DFT results

r²SCAN run on V₃Mn₂ (P4/mmm) finished: plasma frequency = 3.84 eV, rms Fermi velocity = 3.59 ×10⁵ m/s, resistivity times mean free path = 13.4 ×10⁻¹⁶ Ω m², lowest plasma frequency = 2.78 eV, highest plasma frequency = 4.28 eV, resistivity times mean free path along best axis = 10.8 ×10⁻¹⁶ Ω m²
r²SCAN run on Ca₆Zn₂N (Fm3̄m) finished: plasma frequency = 3.51 eV, rms Fermi velocity = 4.64 ×10⁵ m/s, resistivity times mean free path = 19.6 ×10⁻¹⁶ Ω m², spin polarisation of current = -16 %
r²SCAN run on MoCoP (P6̄2m) finished: plasma frequency = 2.09 eV, rms Fermi velocity = 2.00 ×10⁵ m/s, resistivity times mean free path = 24.7 ×10⁻¹⁶ Ω m², lowest plasma frequency = 2.02 eV, highest plasma frequency = 2.12 eV, resistivity times mean free path along best axis = 23.9 ×10⁻¹⁶ Ω m²
r²SCAN run on ScHf₂Cu₄Ge₄ (Immm) finished: plasma frequency = 3.50 eV, rms Fermi velocity = 5.05 ×10⁵ m/s, resistivity times mean free path = 21.7 ×10⁻¹⁶ Ω m², lowest plasma frequency = 2.74 eV, highest plasma frequency = 4.15 eV, resistivity times mean free path along best axis = 14.3 ×10⁻¹⁶ Ω m²
r²SCAN run on Ni2CuGa (Fm-3m) finished: plasma frequency = 6.25 eV, rms Fermi velocity = 5.32 ×10⁵ m/s, resistivity times mean free path = 7.18 ×10⁻¹⁶ Ω m²
r²SCAN run on La₂FeSi₃ (Fmmm) finished: plasma frequency = 1.34 eV, rms Fermi velocity = 2.22 ×10⁵ m/s, resistivity times mean free path = 70.7 ×10⁻¹⁶ Ω m², lowest plasma frequency = 0.86 eV, highest plasma frequency = 1.96 eV, resistivity times mean free path along best axis = 39.8 ×10⁻¹⁶ Ω m²
r²SCAN run on Ba₄Pd₃NbO₁₂ (R3̄m) finished: plasma frequency = 0.78 eV, rms Fermi velocity = 1.41 ×10⁵ m/s, resistivity times mean free path = 124 ×10⁻¹⁶ Ω m², lowest plasma frequency = 0.56 eV, highest plasma frequency = 0.87 eV, resistivity times mean free path along best axis = 106 ×10⁻¹⁶ Ω m²
r²SCAN run on Mn₆NiPdN₂ (P4/mmm) finished: plasma frequency = 3.01 eV, rms Fermi velocity = 3.09 ×10⁵ m/s, resistivity times mean free path = 17.8 ×10⁻¹⁶ Ω m², lowest plasma frequency = 2.33 eV, highest plasma frequency = 3.29 eV, resistivity times mean free path along best axis = 15.3 ×10⁻¹⁶ Ω m²
r²SCAN run on BaSc₂Sn₂O (P4/mmm) finished: plasma frequency = 2.70 eV, rms Fermi velocity = 4.42 ×10⁵ m/s, resistivity times mean free path = 34.4 ×10⁻¹⁶ Ω m², lowest plasma frequency = 2.08 eV, highest plasma frequency = 3.63 eV, resistivity times mean free path along best axis = 20.7 ×10⁻¹⁶ Ω m²
r²SCAN run on FePt₆Zn (P4/mmm) finished: plasma frequency = 5.44 eV, rms Fermi velocity = 4.64 ×10⁵ m/s, resistivity times mean free path = 8.48 ×10⁻¹⁶ Ω m², lowest plasma frequency = 5.22 eV, highest plasma frequency = 5.55 eV, resistivity times mean free path along best axis = 8.30 ×10⁻¹⁶ Ω m²
r²SCAN run on NbRuAu (Cmcm) finished: plasma frequency = 3.60 eV, rms Fermi velocity = 4.38 ×10⁵ m/s, resistivity times mean free path = 17.5 ×10⁻¹⁶ Ω m², lowest plasma frequency = 2.06 eV, highest plasma frequency = 4.43 eV, resistivity times mean free path along best axis = 11.6 ×10⁻¹⁶ Ω m²
r2SCAN+U run on BaW4O12 (Im-3m) finished: plasma frequency = 4.13 eV, rms Fermi velocity = 7.26 ×10⁵ m/s, resistivity times mean free path = 21.0 ×10⁻¹⁶ Ω m², spin polarisation of current = 11 %
r2SCAN+rVV10 run on BaZr₄Se₈ (R3̄m) finished: plasma frequency = 2.68 eV, rms Fermi velocity = 4.74 ×10⁵ m/s, resistivity times mean free path = 33.3 ×10⁻¹⁶ Ω m², lowest plasma frequency = 0.71 eV, highest plasma frequency = 3.25 eV, resistivity times mean free path along best axis = 22.8 ×10⁻¹⁶ Ω m²
r²SCAN run on TlCu₂O₂(SeO₄)₂ (C2/m) finished: plasma frequency = 0.47 eV, rms Fermi velocity = 1.58 ×10⁵ m/s, resistivity times mean free path = 378 ×10⁻¹⁶ Ω m², lowest plasma frequency = 0.04 eV, highest plasma frequency = 0.80 eV, resistivity times mean free path along best axis = 135 ×10⁻¹⁶ Ω m²
r²SCAN run on LiPdCd2 (Fm-3m) finished: plasma frequency = 8.06 eV, rms Fermi velocity = 11.6 ×10⁵ m/s, resistivity times mean free path = 9.03 ×10⁻¹⁶ Ω m²
r²SCAN run on Ba₃Zn₂Si₄ (C2/m) finished: plasma frequency = 1.98 eV, rms Fermi velocity = 4.06 ×10⁵ m/s, resistivity times mean free path = 54.7 ×10⁻¹⁶ Ω m², lowest plasma frequency = 1.03 eV, highest plasma frequency = 2.52 eV, resistivity times mean free path along best axis = 38.3 ×10⁻¹⁶ Ω m²
r²SCAN run on Sc₂Zn₁₅Al₂ (R3̄m) finished: plasma frequency = 4.08 eV, rms Fermi velocity = 6.85 ×10⁵ m/s, resistivity times mean free path = 21.4 ×10⁻¹⁶ Ω m², lowest plasma frequency = 3.84 eV, highest plasma frequency = 4.52 eV, resistivity times mean free path along best axis = 18.4 ×10⁻¹⁶ Ω m²
r²SCAN run on ScMg₁₅ (P6̄m2) finished: plasma frequency = 4.22 eV, rms Fermi velocity = 6.09 ×10⁵ m/s, resistivity times mean free path = 18.3 ×10⁻¹⁶ Ω m², lowest plasma frequency = 3.07 eV, highest plasma frequency = 4.70 eV, resistivity times mean free path along best axis = 15.3 ×10⁻¹⁶ Ω m²
r²SCAN run on VMn₃Rh₄ (Pmmm) finished: plasma frequency = 3.56 eV, rms Fermi velocity = 3.98 ×10⁵ m/s, resistivity times mean free path = 17.4 ×10⁻¹⁶ Ω m², lowest plasma frequency = 2.73 eV, highest plasma frequency = 4.00 eV, resistivity times mean free path along best axis = 13.9 ×10⁻¹⁶ Ω m²
r²SCAN run on Ca₂AgIn (Pmma) finished: plasma frequency = 5.28 eV, rms Fermi velocity = 7.14 ×10⁵ m/s, resistivity times mean free path = 13.9 ×10⁻¹⁶ Ω m², lowest plasma frequency = 5.12 eV, highest plasma frequency = 5.40 eV, resistivity times mean free path along best axis = 11.9 ×10⁻¹⁶ Ω m²
r2SCAN+rVV10 run on Sn₆PSe₃S₂ (C2/m) finished: plasma frequency = 3.80 eV, rms Fermi velocity = 7.23 ×10⁵ m/s, resistivity times mean free path = 25.7 ×10⁻¹⁶ Ω m², lowest plasma frequency = 3.58 eV, highest plasma frequency = 4.02 eV, resistivity times mean free path along best axis = 23.1 ×10⁻¹⁶ Ω m²
r²SCAN run on Sr₂Pt₅Au₅ (Pmmm) finished: plasma frequency = 4.11 eV, rms Fermi velocity = 6.07 ×10⁵ m/s, resistivity times mean free path = 18.9 ×10⁻¹⁶ Ω m², lowest plasma frequency = 3.48 eV, highest plasma frequency = 4.86 eV, resistivity times mean free path along best axis = 15.4 ×10⁻¹⁶ Ω m²
r²SCAN run on NbNiSi (Pnma) finished: plasma frequency = 2.60 eV, rms Fermi velocity = 2.34 ×10⁵ m/s, resistivity times mean free path = 18.3 ×10⁻¹⁶ Ω m², lowest plasma frequency = 2.18 eV, highest plasma frequency = 2.93 eV, resistivity times mean free path along best axis = 13.9 ×10⁻¹⁶ Ω m²
r²SCAN run on Sr₂Pd₂Pt₂P₃ (I4̄m2) finished: plasma frequency = 3.27 eV, rms Fermi velocity = 4.97 ×10⁵ m/s, resistivity times mean free path = 23.7 ×10⁻¹⁶ Ω m², lowest plasma frequency = 1.85 eV, highest plasma frequency = 3.78 eV, resistivity times mean free path along best axis = 18.1 ×10⁻¹⁶ Ω m²
r²SCAN run on Ca₅Mg (Cmmm) finished: plasma frequency = 3.68 eV, rms Fermi velocity = 4.36 ×10⁵ m/s, resistivity times mean free path = 17.1 ×10⁻¹⁶ Ω m², lowest plasma frequency = 3.40 eV, highest plasma frequency = 3.91 eV, resistivity times mean free path along best axis = 15.3 ×10⁻¹⁶ Ω m²
r²SCAN run on PtCuAu₂ (P4/mmm) finished: plasma frequency = 6.89 eV, rms Fermi velocity = 7.63 ×10⁵ m/s, resistivity times mean free path = 8.99 ×10⁻¹⁶ Ω m², lowest plasma frequency = 6.80 eV, highest plasma frequency = 6.94 eV, resistivity times mean free path along best axis = 8.60 ×10⁻¹⁶ Ω m²
r²SCAN run on TaMn5Al4 (P4/mmm) finished: plasma frequency = 2.78 eV, rms Fermi velocity = 3.28 ×10⁵ m/s, resistivity times mean free path = 23.1 ×10⁻¹⁶ Ω m², lowest plasma frequency = 2.08 eV, highest plasma frequency = 3.07 eV, resistivity times mean free path along best axis = 18.9 ×10⁻¹⁶ Ω m²
r²SCAN run on Ti4AuZnN2 (P-6m2) finished: plasma frequency = 2.69 eV, rms Fermi velocity = 3.15 ×10⁵ m/s, resistivity times mean free path = 22.3 ×10⁻¹⁶ Ω m², lowest plasma frequency = 1.79 eV, highest plasma frequency = 3.05 eV, resistivity times mean free path along best axis = 17.3 ×10⁻¹⁶ Ω m²
r²SCAN run on ThRh2Cd (P4/mmm) finished: plasma frequency = 3.12 eV, rms Fermi velocity = 5.56 ×10⁵ m/s, resistivity times mean free path = 32.5 ×10⁻¹⁶ Ω m², lowest plasma frequency = 2.83 eV, highest plasma frequency = 3.25 eV, resistivity times mean free path along best axis = 31.5 ×10⁻¹⁶ Ω m²
r²SCAN run on VNiIrGa (I4̄m2) finished: plasma frequency = 2.86 eV, rms Fermi velocity = 3.72 ×10⁵ m/s, resistivity times mean free path = 24.1 ×10⁻¹⁶ Ω m², lowest plasma frequency = 2.18 eV, highest plasma frequency = 3.14 eV, resistivity times mean free path along best axis = 20.7 ×10⁻¹⁶ Ω m²
r²SCAN run on Ni₂IrPt (R3̄m) finished: plasma frequency = 5.93 eV, rms Fermi velocity = 4.73 ×10⁵ m/s, resistivity times mean free path = 7.47 ×10⁻¹⁶ Ω m², lowest plasma frequency = 3.96 eV, highest plasma frequency = 6.70 eV, resistivity times mean free path along best axis = 6.07 ×10⁻¹⁶ Ω m²
r²SCAN run on ErRh₃Si₂ (Imma) finished: plasma frequency = 2.58 eV, rms Fermi velocity = 5.22 ×10⁵ m/s, resistivity times mean free path = 41.7 ×10⁻¹⁶ Ω m², lowest plasma frequency = 1.69 eV, highest plasma frequency = 3.73 eV, resistivity times mean free path along best axis = 23.1 ×10⁻¹⁶ Ω m²